Computed values

1. Ti3Al (P63/mmc), Mg substituting for Al, 1 in 6: hybrid DFT (HSE06) (remark: doubtful: it includes the strain energy of another functional's geometry) ΔE_sub 2.03 eV
2. In3AlAs3Sb (Pm), neutral Al on the In site (next to 4 As), 32-atom supercell, referenced to the pure elements: MACE-MPA-0 (machine-learned potential) defect formation enthalpy ΔHf -0.25 eV
3. Ti7WCu8 (Amm2), neutral Ti vacancy (site 5 of 5), 32-atom cell: r2SCAN+SOC density of electronic states g(E) within roughly 0.4 eV on either side of the Fermi level 0.590 states/eV per atom
4. AgCu8In3 (Cm), neutral Cu monovacancy (site 2 of 4), 36-atom host supercell: DFT-PBEsol density of electronic states g(E) within roughly 0.4 eV on either side of the Fermi level 0.381 states/eV per atom
5. Ta4N3 (Fmmm): vdW-DF-cx density of electronic states g(E) within roughly 0.4 eV on either side of the Fermi level 0.332 states/eV per atom
6. Ca2Pd4ZnGe3 (P-4m2): hybrid DFT (HSE06) density of electronic states g(E) within roughly 0.4 eV on either side of the Fermi level 0.394 states/eV per atom
7. La3InO3 (C2/m), neutral La vacancy (site 1 of 3), 28-atom cell: r2SCAN+D3(BJ)-ATM (remark: doubtful) density of electronic states g(E) within roughly 0.4 eV on either side of the Fermi level 0.352 states/eV per atom
8. Ni2AuIn (P6mm): DFT-PBEsol volume per atom 15.9 Å3/atom
9. Cu2PSe4 (I-42m): hybrid DFT (HSE06) calculated electronic band gap 0.00 eV
10. Cd2HgSSe2(11-20) surface (P3m1), thickness t = 4.3 Å: hybrid DFT (HSE06) calculated electronic band gap 2.51 eV
11. MgHf2C (R-3m), (11-20) surface, 9.8 Å film: hybrid DFT (HSE06) density of electronic states g(E) within roughly 0.2 eV on either side of the Fermi level 0.562 states/eV per atom
12. Ti3NiS6 (P-31c), Sn substituting for Ni, 1-in-4 replacement: DFT (r2SCAN) density of electronic states g(E) within roughly 0.4 eV on either side of the Fermi level 0.443 states/eV per atom
13. ordered Sn0.5Ge0.5Te (Pmc21): DFT (LDA) calculated direct band gap 0.416 eV
14. InGa2V3C3Ge3, sheet: DFT-PBEsol ΔHf 0.27 eV/atom
15. AgBS2, (001) film, ~9 Å thick, indexed on the ordered crystal's axes, outermost S replaced by O: DFT (r2SCAN) ionization potential 6.40 eV
16. NiVO4(001) surface (C2/m), thickness t = 12.0 Å: DFT (r2SCAN) net magnetization 0.17 μ_B/atom
17. Hf4AuGaN2 (P-6m2), Al substituting for Ga, 1-in-4 replacement: hybrid DFT (HSE06) density of electronic states g(E) within roughly 0.4 eV on either side of the Fermi level 0.264 states/eV per atom
18. Cu4Al2InBS8 (C2): hybrid DFT (HSE06) volume per atom 18.2 Å3/atom
19. Lu8O8H7F (R3m): r2SCAN+rVV10 volume per atom 11.7 Å3/atom
20. Sc8As3PSb4 (I4/mmm): mBEEF (remark: doubtful: it includes the strain energy of another functional's geometry) energy relative to the composition-weighted average of Sc2AsSb and Sc2PSb in their P4/mmm forms -2.387 meV/atom
21. Ga4Al4Te3Se5 (P3m1), Sb substituting for Se (site 2 of 5), 1-in-20 replacement: DFT (LDA) (remark: doubtful: the moment doesn't fit the electron count, so bands are partly filled on this k-mesh) total spin moment per cell 0.812 μB, largest local spin magnetic moment μ_spin 0.107 μB
22. Fe2Co3Ni4(001) surface (C2/m), thickness t = 10.5 Å: r2SCAN+rVV10 net magnetization 1.58 μ_B/atom
23. Zr2CoPd3Ge3 (Amm2): HSE12s volume per atom 16.0 Å3/atom
24. CaTl2I4 (C2/m), (100) surface, 13.0 Å film: optB88-vdW (remark: doubtful: the cells may differ in a second way, such as a distortion that only some of them made, so their differences needn't come from the stated change) ionization potential 5.96 eV
25. vacancy-ordered double perovskite Rb2PdBr6 (Fm-3m), (110) surface, 14.6 Å film: DFT (LDA) (remark: doubtful: it includes the strain energy of another functional's geometry) surface energy γ 0.15 J/m²
26. TaRuRh2 (P4/mmm), neutral H at an interstitial site, 32-atom supercell, referenced to the pure elements: hybrid DFT (HSE06) (remark: doubtful: it includes the strain energy of another functional's geometry) defect formation enthalpy ΔHf -0.47 eV
27. Cr3CoTe8 (C2/m), sheet, 2 layers thick: hybrid DFT (HSE06) electron work function 5.55 eV
28. Au2Cu3 (Immm), (001) surface, 14.6 Å film: DFT (r2SCAN) surface energy γ 1.03 J/m² [measured: Cu0.6Au0.4 (alloy): mean surface energy = 0.93 J/m² (1123 K)]
29. AuZn2Ga (P4/mmm): DFT-PBEsol ΔHf -0.12 eV/atom
30. LaPtPdIn (P63mc): OFR2 (remark: doubtful: it includes the strain energy of another functional's geometry) ΔHf -0.91 eV/atom
31. InGa2PSb2 (Cm): hybrid DFT (HSE06) calculated electronic band gap 0.52 eV
32. La4Sb3Bi (I4/mmm), Si substituting for Sb (site 2 of 2), 1-in-12 replacement: MACE-MPA-0 (machine-learned potential) ΔE_sub 1.95 eV